Simulation summary

Compound & Symmetry & System & Theory & Remark & Result \\
\hline
h-boron nitride & P6₃/mmc & nearest-neighbor N(B)–Al(B) pair, at the measured lattice, charge +1, spin 1/2, about C1 symmetry, nucleus: Al with 4 N at 1.74 to 2.04 Å, part of the defect, 2.75 Å from the atom with the most spin & DD-PBE0 on HSE06 geometries & - & spin-up minus spin-down electron count in the atom's Voronoi cell 0.013 electrons \\
clean monoclinic ZrO₂(-111) slab & - & N atom (bonded to 3 C, and to Zr of the surface) of intact adsorbed NMe3, coverage 0.75 per nm² & r2SCAN+rVV10 & - & N-C bond length (min) 1.47 angstrom; max. N-C bond distance 1.48 angstrom; bond length between adsorbate N and surface Zr 2.53 angstrom; height relative to the topmost heavy atom of the surface before adsorption 1.2 angstrom \\
otherwise H-covered Si(110) & - & band of the rock of SiH2 bonded to C and Ge (mixed with the rock of CH3 bonded to Si; one mode per cell) at the reacting site after the step SiH3CH3(g) → SiH2CH3* + H* (at two bonded surface atoms (bare Ge and bare Ge)), 1.3 nm² cell & rev-vdW-DF2 & not checked against measurements; the product may have lower forms & infrared band strength per cell for out-of-plane polarisation 0.2 km/mol \\
reaction IrCl(CO)3* → IrCl(CO)2* + CO* on Si-terminated IrSi(011) (axes b < a < c) precovered with 7.6 CH3 per nm² & - & 1.57 nm² cell & harmonic transition-state theory on rev-vdW-DF2 & this method missed its lab check on clean surfaces' barriers; an adsorbed state may be short-lived; the layer rearranges into a higher form than its reference, and a lower one may exist; may be too fast, as any rise to the separated fragments isn't counted & 200 °C forward rate constant, log10(k/s⁻¹) 2.8; 300 °C forward rate constant, log10(k/s⁻¹) 4.1; 400 °C forward rate constant, log10(k/s⁻¹) 5.0 \\
amorphous oxide of Ga and Zn in the atomic ratio 5:1 & - & O atom (bonded to 3 Ga; 3.66 Å from the defect) at interstitial H (charge +1; as a hydroxyl; nearest metals Ga at 2.5 Å, Ga at 2.6 Å, Ga at 3.1 Å, Ga at 3.4 Å and Ga at 3.5 Å) & HSE06 on r2SCAN geometries & such values missed their lab check; a learned potential made the glass & ¹⁷O QCC (C_Q) 4.90 MHz \\
clean Ru(0001) & - & N atom (bonded to 2 C and Mo) of intact adsorbed Mo(NtBu)2(NMe2)2, coverage 0.63 per nm² & r2SCAN ΔSCF on r2SCAN+rVV10 geometries & its lab check passed, but had no case like this; partly dissociated, with a bond stretched by over 18% & N 1s BE (vs. EF, one-point calibration to experiment) 397.76 eV \\
clean NiSi(010) slab (Miller indices referred to the Pnma cell with b shortest) & - & C atom (bonded to 3 H and C) of intact adsorbed BuSH, coverage 0.89 per nm² & RPBE ΔSCF on r2SCAN+rVV10 geometries & not checked against measurements; the thin slab distorts; the surface is metastable, as it has a lower form; at best metastable, as a reacted form is lower; the hole is probably overscreened in this small cell & core-level C 1s binding-energy shift (relative to C bonded to 3 H and C in gaseous BuSH, after adding the adsorbate-free surface's work function) -1.27 eV \\
fluorinated wurtzite ZnO(10-10), with 11.9 F per nm² & - & ligand transfer F* + HfCl4 → Cl* + HfFCl3, which hands Cl to a top Zn atom (originally bonded to 4 F and 1 O), 1.34 nm² cell & transition-state theory on ωB97M-V//r2SCAN+rVV10 & r2SCAN+rVV10 missed its lab check on barriers; a higher saddle may lie on the way; the products lie above the transition state; the saddle may be that of another motion; the surface is metastable, as it has a lower form & log10 k_ads→TS (s⁻¹) at 150 °C, adsorbed state as reactant 6.8; log10 k_ads→TS (s⁻¹) at 250 °C, adsorbed state as reactant 8.0; log10 k_ads→TS (s⁻¹) at 350 °C, adsorbed state as reactant 8.8 \\
gas-phase conversion of Mo(OH)₂Cl₃ to Mo(OH)₃Cl₂ via protonolysis by H₂O with release of HCl & - & - & transition-state theory with Eckart tunneling on PW6B95-D3(BJ)//ωB97X-D3(BJ) & the same calculation in ωB97M-V missed its lab check on rates & log10 rate constant (cm3 molecule-1 s-1, 100 °C, high-P limit) -16.5; log10 rate constant (cm3 molecule-1 s-1, 200 °C, high-P limit) -16.0; log10 rate constant (cm3 molecule-1 s-1, 300 °C, high-P limit) -15.6; log10 rate constant (cm3 molecule-1 s-1, 400 °C, high-P limit) -15.3 \\
amorphous In-Ga-Zn oxide (In:Ga:Zn = 4:2:3) & - & O atom (of a hydroxyl; neighbours In at 2.15 Å (which has 5 O), In at 2.34 Å (6 O), In at 2.52 Å (5 O); H at 0.978 Å; 0.98 Å from the defect) at interstitial H (charge +1; as a hydroxyl; nearest metals In at 2.6 Å, In at 2.7 Å, In at 2.8 Å, In at 2.9 Å and Ga at 3.1 Å), 1 eV broadening, energy scale calibrated to ZnO's measured peak & LAK with a full core hole on r2SCAN geometries & not checked against measurements; a learned potential made the glass & maximum cross-section σ_max of the 1st of 2 O K-edge absorption peaks 1.15 Mb; O K-edge XANES peak height (absolute cross section, 2nd of 2 peaks) 0.42 Mb \\
OOH on the (111) surface of rhodium precovered with 9.9 CO species per nm² & - & 1.01 nm² cell & rev-vdW-DF2 & this method missed its lab check on clean surfaces; an adsorbed state may be short-lived; a bond is so stretched that an adsorbate may be little more than its pieces; includes a transfer of charge that depends on the cell, and is probably overstated & adsorption energy relative to that on the clean surface (positive = destabilized) 0.41 eV \\
adsorbate-free bixbyite In₂O₃(111) & - & etch step (*Cl)2(*O)2(*OH)InCl → the surface without it + InCl3(g) (InCl3 leaving; once the site has reacted with 3 HCl), 1.78 nm² cell & r2SCAN+rVV10 & not checked against measurements; it's only for a move to another site; other bonds change too & ΔE_rxn to the adsorbed (pre-desorption) products 0.21 eV \\
HfZrO4 & Pc & Co on Hf's site, polar orthorhombic phase, Hf and Zr in alternate (001) planes, charge -3, spin 1, about C1 symmetry, nucleus: O with 2 Zr at 1.97 to 2.04 Å, 1 Co at 2.02 Å and 1 Hf at 2.88 Å, 2.02 Å from the atom with the most spin & DD-PBE0 on HSE06 geometries & - & ¹⁷O hyperfine coupling (Axx + Ayy + Azz)/3 -11.2 MHz; axial component of the ¹⁷O hyperfine tensor, (A∥ − A_iso)/2 -2.24 MHz; spin-up minus spin-down electron count in the atom's Voronoi cell 0.007 electrons \\
180° domain wall on (100) in polar orthorhombic (Pca21) HfO₂ & - & with the tetragonal pattern kept and the polar layers shifted by half a cell, at -2% biaxial strain across the polar axis & r2SCAN meta-GGA & not checked against measurements; the saddle didn't converge & Eb for whole-wall migration by one step, oxygen staying within its cation tetrahedron 8.7 mJ/m² \\
amorphous indium gallium zinc oxide with an atomic ratio of In:Ga:Zn = 2:3:1 & - & Ga atom (bonded to 4 O; 3.90 Å from the defect) at an O vacancy holding one H (charge +1; as H on metal; the missing O was bonded to 1 In, 1 Ga and 1 Zn; nearest metals In at 1.7 Å, Zn at 2.1 Å, Ga at 2.4 Å, In at 3.2 Å and In at 3.4 Å) & r2SCAN meta-GGA & not checked against measurements; a learned potential made the glass; includes a lasting rearrangement of the glass; without the cell's charged background, about 0.2 eV higher per unit of positive charge; with the core hole its sign may differ & ΔEB(Ga 1s, initial state) with respect to the pristine-film Ga average 0.11 eV; Ga 1s BE shift (initial state only, same atom, defective minus pristine) -0.20 eV \\
hydroxylated α-Al₂O₃(0001) surface with 15.3 bridging OH groups per nm² & - & I atom (bonded to Al; accepting 2 H bonds from O; one of 3 alike) of intact adsorbed AlI3, coverage 0.73 per nm² & r2SCAN on r2SCAN+rVV10 geometries & - & Bader effective charge of iodine in the ground state -0.72 e; atoms-in-molecules (AIM) charge on I with the core vacancy present and its charge counted 0.03 e; Bader electrons gained by the adsorbate upon core-hole creation (overestimates the charge transfer) 0.16; spread of the I 3d5/2 initial-state shifts across like atoms (highest minus lowest) 0.09 eV \\